According to r²SCAN+rVV10, Sc2BiSb (P63/mmc) has a ρλ along the worst axis of 63.7 ×10⁻¹⁶ Ω m². According to r2SCAN, HfPd5Si (P4/mmm) has a ρλ along the worst axis of 36.9 ×10⁻¹⁶ Ω m². According to r2SCAN, Zr3OsCu (Cmcm, No. 63) has a ρλ along the worst axis of 23.6 ×10⁻¹⁶ Ω m². At the r2SCAN level, La6Ir3Sb (P2_1/m, No. 11) shows a ρλ along the worst axis of 62.7 ×10⁻¹⁶ Ω m². According to r²SCAN+rVV10, In3SnBi2 (C2/c) has a ρλ along the worst axis of 20.2 ×10⁻¹⁶ Ω m². At the r2SCAN level, Ag2Al (P2_1/m, No. 11) shows a ρλ along the worst axis of 14.3 ×10⁻¹⁶ Ω m². According to r2SCAN, Hf2MoB6 (P6/mmm) has a ρλ along the worst axis of 10.2 ×10⁻¹⁶ Ω m² and a spin polarization P of the electric current of -16 %. According to r2SCAN, Zr2Fe2Ga (P4/mbm) has a ρλ along the worst axis of 16.3 ×10⁻¹⁶ Ω m² and a spin polarization P of the electric current of 24 %. At the r2SCAN level, V3CrMn2 (P4/mmm, No. 123) shows a ρλ along the worst axis of 16.6 ×10⁻¹⁶ Ω m² and a spin polarization P of the electric current of -43 %. At the r2SCAN level, Sr3Pt3Zn8 (Immm, No. 71) shows a ρλ along the worst axis of 23.9 ×10⁻¹⁶ Ω m². According to r2SCAN, CeCo2GeN (Cmcm, No. 63) has a ρλ along the worst axis of 40.6 ×10⁻¹⁶ Ω m². At the r2SCAN level, Mg2PtZn3 (R-3m, No. 166) shows a ρλ along the worst axis of 16.9 ×10⁻¹⁶ Ω m². According to r2SCAN, TiMn4Ga (C2/m, No. 12) has a ρλ along the worst axis of 26.5 ×10⁻¹⁶ Ω m². According to r2SCAN, V3AsN (Cmcm, No. 63) has a ρλ along the worst axis of 17.1 ×10⁻¹⁶ Ω m². According to r²SCAN+rVV10, CeBiOS2 (P4/nmm, No. 129) has a ρλ along the worst axis of 935 ×10⁻¹⁶ Ω m² and a spin polarization P of the electric current of -11 %. At the r2SCAN level, Zr2Ni9Sn (P4/mmm, No. 123) shows a ρλ along the worst axis of 214 ×10⁻¹⁶ Ω m². According to r2SCAN, Y5RuRh2 (Pbam, No. 55) has a ρλ along the worst axis of 30.6 ×10⁻¹⁶ Ω m². At the r2SCAN level, BaCa2Ge2 (P2_1/m, No. 11) shows a ρλ along the worst axis of 430 ×10⁻¹⁶ Ω m². At the r2SCAN level, Ca2Ag4InSn3 (P-4m2, No. 115) shows a ρλ along the worst axis of 22.6 ×10⁻¹⁶ Ω m². According to r2SCAN, Sr3In2Sn4 (C2/m) has a ρλ along the worst axis of 67.1 ×10⁻¹⁶ Ω m². According to r²SCAN+U+rVV10, Cu2SbBr6 (C2/m, No. 12) has a ρλ along the worst axis of 460 ×10⁻¹⁶ Ω m² and a spin polarization P of the electric current of -96 %. At the r2SCAN level, Ta5Mo (C2/m, No. 12) shows a ρλ along the worst axis of 10.7 ×10⁻¹⁶ Ω m². At the r2SCAN level, Sc5Rh6Cu (Immm, No. 71) shows a ρλ along the worst axis of 19.7 ×10⁻¹⁶ Ω m². At the r2SCAN level, Pd6Au5Ga (Immm, No. 71) shows a ρλ along the worst axis of 15.0 ×10⁻¹⁶ Ω m².